- TiMo8 in C2/m, (010) surface, 6.6 Å film: PBEsol density of states N(E) averaged over approximately EF ± 0.2 eV 1.038 states/eV per atom
- 2H epsilon-gallium selenide, hafnium-for-gallium substitution (HfGa) (site 1 of 2), 1 in 16: PBEsol+SOC (remark: doubtful: the moment doesn't fit the electron count, so bands are partly filled on this k-mesh) net spin magnetic moment per cell 0.866 μB, largest local magnetic moment (spin contribution) 0.287 μB, largest magnitude of the atomic orbital moment μL 0.041 μB